DFT results

[ωB97X-D3(BJ)] gas-phase NbBr5···SiH(CH3)3 adduct formed prior to ligand exchange to NbHBr4 and SiBr(CH3)3, total electron spin 0: silicon–bromine distance for the bond that the reaction forms = 3.71 Å, Mayer bond order for the silicon–bromine bond established in the course of the reaction = 0.00